Calculated properties

## RbCsSCl6 in P42/mmc
DFT (PBEsol) results
relative energy E_rel (reference: F-43m ordering): -0.517 meV/atom

## SnTiPbBaO6 in P4/nmm
DFT (PBE) results
relative energy E_rel (reference: F-43m ordering): 0.803 meV/atom

## ZrNF in P4/nmm
TPSS results
remark: doubtful: it includes the strain energy of another functional's geometry
relative energy E_rel (reference: F-43m ordering): -126.8 meV/atom

## ZnLiN in P-43m
r2SCAN0 results
remark: doubtful: it includes the strain energy of another functional's geometry
relative energy E_rel (reference: F-43m ordering): 76.52 meV/atom

## BiPtLu in P4/nmm
r2SCAN meta-GGA results
remark: doubtful: it includes the strain energy of another functional's geometry
relative energy E_rel (reference: F-43m ordering): 266.9 meV/atom

## AuScGe in P4/nmm
SCAN results
remark: doubtful: it includes the strain energy of another functional's geometry
relative energy E_rel (reference: F-43m ordering): 423.5 meV/atom

## LuCaBaAsO6 in P4/nmm
HSE06 hybrid DFT results
remark: doubtful: it includes the strain energy of another functional's geometry
relative energy E_rel (reference: F-43m ordering): -15.58 meV/atom

## AlInSb2 in Ima2
DFT (PBE) results
remark: doubtful: it includes the strain energy of another functional's geometry
relative energy E_rel (reference: F-43m ordering): -3.660 meV/atom

## KSrZrNbO6 in P4/nmm
DFT (PBEsol) results
relative energy E_rel (reference: F-43m ordering): 26.26 meV/atom

## BiHfSrKO6 in P4/nmm
DFT (PBEsol) results
relative energy E_rel (reference: F-43m ordering): 31.05 meV/atom

## TiPbLiH6 in P4/nmm
rSCAN results
remark: doubtful: it includes the strain energy of another functional's geometry
relative energy E_rel (reference: F-43m ordering): 19.25 meV/atom

## AuLiSb in P42/mmc
DFT (PBE) results
remark: doubtful: it includes the strain energy of another functional's geometry
relative energy E_rel (reference: F-43m ordering): 32.83 meV/atom

## NaBaZrBiO6 in P42/mmc
DFT (PBE) results
relative energy E_rel (reference: F-43m ordering): 0.548 meV/atom

## CoZrAs in P-42m
DFT-LDA results
remark: doubtful: it includes the strain energy of another functional's geometry
relative energy E_rel (reference: F-43m ordering): 444.8 meV/atom

## PbAgPtMn in P-43m
DFT (PBE) results
remark: doubtful: it includes the strain energy of another functional's geometry
relative energy E_rel (reference: F-43m ordering): 6.105 meV/atom

## ScNaRbCsF6 in P42/mmc
PBE0 results
remark: doubtful: it includes the strain energy of another functional's geometry
relative energy E_rel (reference: F-43m ordering): -1.053 meV/atom

## TiZrSrBaO6 in P42/mmc
rSCAN results
remark: doubtful: it includes the strain energy of another functional's geometry
relative energy E_rel (reference: F-43m ordering): -2.195 meV/atom

## WKCsF6 in P42/mmc
DFT-LDA results
relative energy E_rel (reference: F-43m ordering): -11.41 meV/atom

## CuLiS in P-42m
DFT (PBEsol) results
relative energy E_rel (reference: F-43m ordering): 19.38 meV/atom
harmonic average of the effective mass of holes over crystal directions: 0.357 m_e
G_Hill: 37.59 GPa
VRH Young's modulus: 96.64 GPa
maximum phonon frequency at Γ (simulation cell): 455.7 cm⁻¹

## BaSrScTaO6 in P42/mmc
DFT (PBEsol) results
relative energy E_rel (reference: F-43m ordering): -1.882 meV/atom

## GaCuSi in P-43m
revPBE results
remark: doubtful: it includes the strain energy of another functional's geometry
relative energy E_rel (reference: F-43m ordering): -16.98 meV/atom

## BaSrHfTiO6 in P42/mmc
HSE06 hybrid DFT results
remark: doubtful: it includes the strain energy of another functional's geometry
relative energy E_rel (reference: F-43m ordering): 9.395 meV/atom

## ZrHfSrBaO6 in P4/nmm
DFT (PBE) results
remark: doubtful: it includes the strain energy of another functional's geometry
relative energy E_rel (reference: F-43m ordering): 0.596 meV/atom